HSE06 predicts that Mg3Zn3S4Te2 in P3m1 has a V/N of 24.4 Å³ per atom.
PBEsol predicts that Al2CS in R-3m has a V/N of 12.0 Å³ per atom.
PBEsol gives K3Cl2Br in P-3m1 a V/N of 32.0 Å³ per atom.
r²SCAN gives Zn2Ge2PAs3 in P1 (atomic ordering with P1 symmetry) a V/N of 22.0 Å³ per atom.
MACE-MPA-0 (machine-learned potential) predicts that the barium lutetium sulfide Ba3Lu2S6 in I4/mmm has a V/N of 29.7 Å³ per atom.
MACE-MPA-0 (machine-learned potential) predicts that FePt2Ni in P4/mmm (-1% uniaxial strain along [100]) has a V/N of 13.8 Å³ per atom.
PET-MAD-S 1.6+D3(BJ) (machine-learned potential) gives InBiSb2S3Te3 in Pm a V/N of 28.6 Å³ per atom.
PBEsol predicts that Ti2SiGe in C2/m (-1% biaxial strain in the (100) plane) has a V/N of 14.8 Å³ per atom.